DFT results

1. cubic CaF2, tantalum in an interstitial position (Ta_i): DD-RSH-CAM (remark: this charge state isn't settled) closest tantalum–fluorine distance, charge state +5 1.95 angstrom, closest tantalum–fluorine distance, charge state +4 2.01 angstrom, closest tantalum–fluorine distance, charge state +3 2.13 angstrom, closest tantalum–fluorine distance, charge state +2 2.21 angstrom, closest tantalum–fluorine distance, charge state +1 2.28 angstrom, closest tantalum–fluorine distance, charge state 0 2.08 angstrom